Computed values

When Na2LiPt3 (space group P63/mmc) is calculated with r2SCAN, the incompressibility is 88 GPa.
When Ce2Ir2In (space group P4/mbm) is calculated with r2SCAN, the incompressibility is 121 GPa.
We ran r2SCAN on cubic perovskite CsAuBr3 and found that its incompressibility is 36 GPa.
We ran r2SCAN on HfPtGa (space group P63/mmc) (spin-restricted) and found that its incompressibility is 168 GPa.
When La7Sb3As6 (space group Fm-3m) is calculated with r2SCAN, the incompressibility is 64 GPa.
We ran r2SCAN+rVV10 on GdPt2Sn (space group P63/mmc) and found that its incompressibility is 143 GPa.
When Ca2GdMg2 (space group I4/mmm) is calculated with PBE, the incompressibility is 26 GPa.
We ran r2SCAN on NbNiPt (space group I4mm) and found that its incompressibility is 236 GPa.